crystal	space group	theory	remark	result
Ag10Ge3S11	P-1	DFT (r2SCAN)	-	Ag 4d orbital occupancy per atom 9.8; silver 4d band centre (filled states only, valence band top at zero) -3.39 eV; Ge 4s orbital occupancy per atom 1.2; germanium 4s band centre (filled states only, valence band top at zero) -10.54 eV; Ge 4p orbital occupancy per atom 2.2; S 3p orbital occupancy per atom 4.7
Ba8NiAgAu2	P2/m	DFT (r2SCAN)	-	Au 5d orbital occupancy per atom 9.8; Au 5d-band center vs. E_F (occupied states) -4.89 eV
Np3Cs4Si4O17	C2/m	r2SCAN+U	-	Cs 5p orbital occupancy per atom 5.9; cesium 5p band centre (filled states only, valence band top at zero) -7.55 eV; Np 6d orbital occupancy per atom 1.5; neptunium 6d band centre (filled states only, valence band top at zero) -4.18 eV; Np 5f orbital occupancy per atom 3.6; neptunium 5f band centre (filled states only, valence band top at zero) -1.59 eV
CoMgP2O7	P-1	r2SCAN+U	-	Co 3d orbital occupancy per atom 7.2; cobalt 3d band centre (filled states only, valence band top at zero) -2.37 eV; P 3p orbital occupancy per atom 1.1; phosphorus 3p band centre (filled states only, valence band top at zero) -5.93 eV; O 2p orbital occupancy per atom 5.1; oxygen 2p band centre (filled states only, valence band top at zero) -3.57 eV
Ir2TaLi	Fm-3m	DFT (r2SCAN)	-	Ta 5d orbital occupancy per atom 3.9; Ta 5d-band center vs. E_F (occupied states) -4.09 eV; Ir 5d orbital occupancy per atom 8.0; Ir 5d-band center vs. E_F (occupied states) -3.77 eV
GdPSe3S	P-1	r2SCAN+rVV10	-	Gd 5d orbital occupancy per atom 1.8; Gd 4f orbital occupancy per atom 7.1; gadolinium 4f band centre (filled states only, valence band top at zero) -4.81 eV; P 3p orbital occupancy per atom 2.9; Se 4p orbital occupancy per atom 4.4; selenium 4p band centre (filled states only, valence band top at zero) -2.18 eV
La6SbAs3Se2	C2/m	r2SCAN+rVV10	-	La 5d orbital occupancy per atom 2.0; La 4f orbital occupancy per atom 0.2; La 4f-band center vs. E_F (occupied states) -2.21 eV; Sb 5s orbital occupancy per atom 1.5; Sb 5s-band center vs. E_F (occupied states) -9.13 eV; Sb 5p orbital occupancy per atom 3.7
Ba2OTe	P4/nmm	r2SCAN+rVV10	-	Ba 5p orbital occupancy per atom 5.9; barium 5p band centre (filled states only, valence band top at zero) -11.77 eV; O 2p orbital occupancy per atom 5.4; oxygen 2p band centre (filled states only, valence band top at zero) -1.35 eV; Te 5s orbital occupancy per atom 1.9; tellurium 5s band centre (filled states only, valence band top at zero) -9.18 eV
cubic CsPbF3	Pm-3m	DFT (r2SCAN)	-	F 2p orbital occupancy per atom 5.7; fluorine 2p band centre (filled states only, valence band top at zero) -4.05 eV
MnMoP	P-62m	DFT (r2SCAN)	-	Mo 4d orbital occupancy per atom 5.5; Mo 4d-band center vs. E_F (occupied states) -3.10 eV; Mn 3d orbital occupancy per atom 5.8; Mn 3d-band center vs. E_F (occupied states) -2.60 eV; P 3p orbital occupancy per atom 3.6; P 3p-band center vs. E_F (occupied states) -5.69 eV
C30H24Cl2CuN4O2	P-1	r2SCAN+rVV10	-	N 2p orbital occupancy per atom 3.3; nitrogen 2p band centre (filled states only, valence band top at zero) -5.91 eV; H 1s orbital occupancy per atom 0.7; hydrogen 1s band centre (filled states only, valence band top at zero) -6.07 eV; Cu 3d orbital occupancy per atom 9.3; copper 3d band centre (filled states only, valence band top at zero) -2.25 eV
TaZr3N2	Cmcm	DFT (r2SCAN)	-	Zr 4d orbital occupancy per atom 2.8; Zr 4d-band center vs. E_F (occupied states) -2.43 eV; Ta 5d orbital occupancy per atom 3.6; Ta 5d-band center vs. E_F (occupied states) -2.55 eV; N 2p orbital occupancy per atom 4.0; N 2p-band center vs. E_F (occupied states) -5.39 eV
NpAgLi2O6	C2/m	DFT (r2SCAN)	Its Ag is formally divalent, but has no moment here. Opposed spins weren't tried, and may lie lower and have a far wider gap, so this state and its values may be false	Ag 4d orbital occupancy per atom 9.0; silver 4d band centre (filled states only, valence band top at zero) -4.08 eV; Np 6d orbital occupancy per atom 1.8; neptunium 6d band centre (filled states only, valence band top at zero) -3.67 eV; Np 5f orbital occupancy per atom 3.5; neptunium 5f band centre (filled states only, valence band top at zero) -2.36 eV
PtTa2Te6	C2/m	r2SCAN+rVV10	-	Te 5p orbital occupancy per atom 4.2; Te 5p-band center vs. E_F (occupied states) -3.18 eV
Rb2MnCl4F2	I4/mmm	r2SCAN+U+rVV10	-	Rb 4p orbital occupancy per atom 6.0; rubidium 4p band centre (filled states only, valence band top at zero) -8.50 eV; Mn 3d orbital occupancy per atom 4.9; manganese 3d band centre (filled states only, valence band top at zero) -4.07 eV; Cl 3p orbital occupancy per atom 5.5; chlorine 3p band centre (filled states only, valence band top at zero) -1.64 eV
ZnTa4Te4Se4	F-43m	r2SCAN+rVV10	-	Te 5p orbital occupancy per atom 4.5; tellurium 5p band centre (filled states only, valence band top at zero) -2.60 eV; Se 4p orbital occupancy per atom 4.3; selenium 4p band centre (filled states only, valence band top at zero) -3.55 eV
La4NS3	I4/mmm	DFT (r2SCAN)	-	La 5d orbital occupancy per atom 1.8; La 5d-band center vs. E_F (occupied states) -3.01 eV; La 4f orbital occupancy per atom 0.2; La 4f-band center vs. E_F (occupied states) -2.61 eV; N 2p orbital occupancy per atom 4.0; N 2p-band center vs. E_F (occupied states) -2.74 eV
YZn2Ga	P63/mmc	DFT (r2SCAN)	-	Y 4d orbital occupancy per atom 2.6; Y 4d-band center vs. E_F (occupied states) -2.67 eV; Zn 3d orbital occupancy per atom 9.9; Zn 3d-band center vs. E_F (occupied states) -8.09 eV; Ga 4s orbital occupancy per atom 1.3; Ga 4s-band center vs. E_F (occupied states) -7.29 eV
Mn4Y3Ge4	Immm	DFT (r2SCAN)	-	Y 4d orbital occupancy per atom 2.2; Y 4d-band center vs. E_F (occupied states) -2.55 eV; Mn 3d orbital occupancy per atom 5.6; Mn 3d-band center vs. E_F (occupied states) -3.08 eV; Ge 4s orbital occupancy per atom 1.4; Ge 4s-band center vs. E_F (occupied states) -9.10 eV
Sn4Ti6Sc	R-3m	DFT (r2SCAN)	-	Sn 5p orbital occupancy per atom 3.2; Sn 5p-band center vs. E_F (occupied states) -2.85 eV
Ni2IrZn8	Cmmm	DFT (r2SCAN)	-	Ni 3d orbital occupancy per atom 9.1; Ni 3d-band center vs. E_F (occupied states) -1.77 eV; Ir 5d orbital occupancy per atom 8.7; Ir 5d-band center vs. E_F (occupied states) -2.58 eV; Zn 3d orbital occupancy per atom 10; Zn 3d-band center vs. E_F (occupied states) -7.46 eV
Zn4Rh5Ge	P4/mmm	DFT (r2SCAN)	-	Rh 4d orbital occupancy per atom 8.7; Rh 4d-band center vs. E_F (occupied states) -2.33 eV; Zn 3d orbital occupancy per atom 10; Zn 3d-band center vs. E_F (occupied states) -6.86 eV; Ge 4s orbital occupancy per atom 1.3; Ge 4s-band center vs. E_F (occupied states) -10.15 eV
Ga4Ir2ScY	Amm2	DFT (r2SCAN)	-	Y 4d orbital occupancy per atom 2.1; Y 4d-band center vs. E_F (occupied states) -2.88 eV; Sc 3d orbital occupancy per atom 1.7; Sc 3d-band center vs. E_F (occupied states) -2.08 eV; Ir 5d orbital occupancy per atom 8.1; Ir 5d-band center vs. E_F (occupied states) -2.73 eV
PuFr4O5	I4	r2SCAN+U	-	Pu 6d orbital occupancy per atom 1.8; plutonium 6d band centre (filled states only, valence band top at zero) -2.98 eV; Pu 5f orbital occupancy per atom 4.7; plutonium 5f band centre (filled states only, valence band top at zero) -1.84 eV; O 2p orbital occupancy per atom 4.8; oxygen 2p band centre (filled states only, valence band top at zero) -1.95 eV